First-principles data

Calculations on AlAs4Ga4Sb (space group I-4m2) with SevenNet-l3i5 (machine-learned potential) yield a cell volume per atom of 24.9 Å3/atom.
With LDA (VWN), we obtain for PdTeSe (space group P3m1) a DOS within ~0.2 eV of E_F of 0.482 states/eV per atom.